{"compound": "CaGaBi2", "space_group": "P4/nmm", "method": "r2SCAN+rVV10", "mean atomic volume [A^3/atom]": 27.8}
{"compound": "MgRuPt6", "space_group": "No. 12", "method": "DFT (r2SCAN)", "mean atomic volume [A^3/atom]": 15.2}